Simulation summary

Crystal & Space group & Method & Result & experimental value \\
\hline
InAlN2 & Pna2_1, #33 & HSE06 & computed least direct gap 2.78 eV; computed band gap with spin-orbit coupling 2.78 eV & Al0.5In0.5N (alloy, wurtzite, P63mc): optical gap = 2.56 eV (film, sputtered on sapphire, degenerate n-type 10^20-10^21 cm-3, Burstein-Moss shifted) \\
Sr5O4(O2) & C2/m, #12 & HSE06 & computed least direct gap 4.86 eV; density 4.91 g/cm³; energy above competing phases 38 meV/atom & - \\
NiGeS & Pca2_1, #29 & HSE06 & computed least direct gap 0.57 eV; computed band gap with spin-orbit coupling 0.38 eV & - \\
CsNO2 & P3_121, #152 & HSE06 & computed least direct gap 4.54 eV; computed band gap with spin-orbit coupling 4.52 eV & - \\
NaAcS2 & R-3m, #166 & HSE06 & computed least direct gap 3.96 eV; computed band gap with spin-orbit coupling 3.59 eV & - \\
ZnGaAlO4 & Imma, #74 & HSE06 & computed least direct gap 5.18 eV & - \\
ZnAl2SnP4 & I-4, #82 & SCAN & computed least direct gap 1.76 eV & - \\
Li2Sn3O7 & P-1, #2 & HSE06 & computed least direct gap 4.08 eV & - \\
Ge4V4Re2O25 & P-1, #2 & HSE06 & computed least direct gap 5.17 eV; computed band gap with spin-orbit coupling 5.11 eV & - \\
AlSiCN & Pca21 & HSE06 & computed least direct gap 3.67 eV & - \\
Al2Cr2WO12 & P-1, #2 & HSE06 & computed least direct gap 3.77 eV & - \\
GaVO4 & Cmcm, #63 & HSEsol & computed least direct gap 5.01 eV; computed band gap with spin-orbit coupling 4.96 eV; density 4.56 g/cm³; energy above competing phases -7 meV/atom & - \\